Simulation summary

GGA-PBEsol run on Ba2Cu2AsSbF2 (P4mm), +2.4% biaxial strain in the (001) plane finished: atomic volume = 21.4 Å³/atom
optB88-vdW run on Ti2Ta (Fd-3m) finished: atomic volume = 17.2 Å³/atom
GGA-PBEsol run on NbTa4CrB6 (P2/m) finished: atomic volume = 11.4 Å³/atom
r²SCAN run on HgBe3Te4 (P-43m) finished: atomic volume = 25.6 Å³/atom
HSE06 run on WY6S12 (R-3), -0.8% biaxial strain in the (0001) plane finished: atomic volume = 22.9 Å³/atom
r²SCAN run on Al3Co4Nb (I4/mmm) finished: atomic volume = 12.2 Å³/atom
GGA-PBEsol run on TaPb2ScO6 (P21/c) finished: atomic volume = 13.2 Å³/atom
WC run on Rh3Ti5 (Im-3m) finished: atomic volume = 14.7 Å³/atom